Calculated properties

r2SCAN meta-GGA predicts that the N dopant at the O site of amorphous Ga-Zn-O with cation ratio Ga:Zn = 5:1 (charge +1, as N bonded to an O, with O bonded to Ga at 2.00 Å, Ga at 2.01 Å, Zn at 2.41 Å, and N bonded to Ga at 1.92 Å, Ga at 1.94 Å, Ga at 2.03 Å) (remark: a learned potential made the glass) has an oxygen–nitrogen bond length of 1.495 Å, a largest harmonic vibrational wavenumber with only the defect atoms free to move of 826 cm-1, a Bader effective charge of that O of -0.91 e and a Bader effective charge of that N of -0.88 e. RPA on r2SCAN's orbitals predicts that an extra Li atom in amorphous SiOCN with 11% H (charge +1, mean over cells) (remark: not checked against measurements; the glass is a bond-switching model; from 1 of 3 cells) has a shift relative to r2SCAN in the migration barrier over 10 Å from the lowest site of 0.04 eV. harmonic transition-state theory on r2SCAN+rVV10//rev-vdW-DF2 predicts that the reaction of Al(N(CH3)2)2* with Ta(CH3)3Cl2* to form Al(N(CH3)2)2Cl* and Ta(CH3)3Cl* on Al-terminated Al3Ta(110) (remark: the same calculation in rev-vdW-DF2 missed its lab check on barriers; the program warned about an electronic state) has a log10 kb (s⁻¹ per site, unit coverages) at 300 °C of -5.6. r2SCAN+rVV10 gives the reaction N-H* + SiCl4 → N-SiCl3* + HCl (first ligand exchange) on α-cristobalite SiO2(101) functionalized with 4.9 NH2 groups per square nanometer (1.63 nm² cell) (remark: the surface is metastable, as it has a lower form) a ZPE correction to the activation energy relative to the adsorbed state of -0.05 eV, a zero-point energy correction to the transition-state energy relative to the separated reactants of 0.02 eV, a zero-point vibrational energy (ZPVE) correction to the adsorption energy prior to reaction of 0.07 eV and a ΔZPVE from isolated reactants to isolated products of -0.14 eV.